With HSE06@PBE, we obtain for 2H-AgGaO2 (P63/mmc) a theoretical lowest direct bandgap of 3.503 eV. Measurements on AgGaO2 (β, cristobalite structure, Pna21) find a band gap of 2.18 eV.

Calculations on MgIn2O4 (Cmce) with mBJ yield a theoretical lowest direct bandgap of 2.596 eV.

Calculations on cyclododecasulfur (S) ((010) plane strained biaxially by +2.4%, remaining dimensions unchanged) with HSE06+D3(BJ) yield a theoretical lowest direct bandgap of 3.422 eV.

Calculations on Mg2ZnHg3O6 (C2/m) with evGW0@PBEsol yield a theoretical lowest direct bandgap of 3.227 eV.